Simulation summary

Task: estimate the SOGGA result for tetragonal SiTiZn<sub>2</sub> (P4/mmm) (+2% biaxial strain in the (001) plane).
Answer: lowest optical phonon at the zone centre (negative if imaginary) 156.8 cm⁻¹

Q: What does DFT-r2SCAN give for In3GaSbAs3 (Amm2)?
A: The lattice constant a is 4.328 Å, the lattice constant b is 8.634 Å, the lattice constant c is 12.23 Å, the density is 5.526 g/cm³ and the mean distance to the nearest neighbour is 2.576 Å.

Q: What does vdW-DF-cx give for monoclinic F<sub>6</sub>SrZn<sub>2</sub> (C2/m) (-1.2% biaxial strain in the (001) plane)?
A: The volume is 14.5 Å³ per atom.

Task: estimate the DFT-PBEsol result for monoclinic CN<sub>2</sub>Nb<sub>2</sub>Ti (Cm).
Answer: formation energy -1.03 eV per atom

Task: estimate the BEEF-vdW result for Ag2CdI4 (I-42m).
Answer: volume 41.8 Å³ per atom

Task: estimate the GFN1-xTB (tight binding) result for orthorhombic As<sub>5</sub>Ga<sub>6</sub>Sb (Pmm2).
Answer: lowest optical phonon at the zone centre (negative if imaginary) 35.61 cm⁻¹

Task: estimate the DFT-HSE06 result for orthorhombic BaSn<sub>3</sub>Te<sub>4</sub> (Cmmm) (on the lattice of BaPb3Te4).
Answer: calculated band gap 0.84 eV

Q: What does LAK give for cubic InIrMgZr (F-43m) (-1.5% biaxial strain in the (001) plane)?
A: The energy relative to the unstrained cell is 3.798 meV/atom and the mean in-plane stress, positive in tension is -1.784 GPa.

Q: What does DFT-PBEsol give for FeSi-type GeRu (+2% uniaxial strain along [111], other dimensions held)?
A: The lowest optical phonon at the zone centre (negative if imaginary) is 115.5 cm⁻¹.

Task: estimate the DFT-r2SCAN result for triclinic In<sub>2</sub>S<sub>2</sub>SeTeZn (P1).
Answer: static dielectric constant 10.1

Task: estimate the DFT (LDA) result for tetragonal InSn (P4/mmm) (+2% uniaxial strain along [100]).
Answer: density of states within about 0.2 eV of the Fermi level 0.520 states/eV per atom and mean Fermi velocity 10.97 10⁵ m/s

Task: estimate the DFT-PBEsol result for tetragonal AsO<sub>4</sub>Sb (I4<sub>1</sub>md).
Answer: electron effective mass 0.69 electron masses